Tl3NbSe4 in I-43m, cubic by HSEsol => high-frequency dielectric constant 7.67, frequency of the lowest Γ-point optical mode 30 1/cm, highest phonon frequency at Γ with the non-analytical term correction 332 1/cm